CCSD(T)//PBE0-D3(BJ) gives the gas-phase reaction CuCl(C2Me2) → CuCl + butyne (C2Me2: 2-butyne, butyne: 2-butyne) a bond dissociation enthalpy at 298 K of 187.1 kJ/mol.